Task: estimate the revTPSS result for SrRuFeO6 (P-31m) (remark: not the ground state).
Answer: magnetization M 0.32 μB/atom

Q: What does r²SCAN give for PdCo2PtGe2 (Amm2) (at 3 GPa)?
A: The magnetization M is 0.00 μB/atom.